First-principles data

CaAg3Ga2 (space group Cmmm), +2% biaxial strain in the (001) plane, other dimensions held by HISS -> near-Fermi-level density of states (DOS, window half-width ≈ 0.2 eV) 0.271 states/eV per atom, average in-plane normal stress (+ tensile, − compressive) 2.703 GPa
Hf-Pd-Ni-Cu compound HfPdNiCu (space group Pmmm) by r2SCAN -> near-Fermi-level density of states (DOS, window half-width ≈ 0.2 eV) 0.726 states/eV per atom, mean Fermi speed 3.023 10⁵ m/s